DFT results

β-AlInₓGa₁₋ₓO₃ (x = 0.5)/β-(AlₓGa₁₋ₓ)₂O₃ (x = 0.375) interface on β-Ga₂O₃(001) | a dielectric-dependent hybrid+SOC (remark: this method failed a lab check: barrier for holes) | ΔEv (first layer relative to the second layer) 0.116 eV
KNdS₂ (101̄4)/BeO (101̄0) heterojunction | r²SCAN+rVV10 with HSE06 band edges (remark: 4f levels left out) | ΔEv (film relative to the substrate) 2.33 eV | ΔEc (film relative to the substrate) -4.19 eV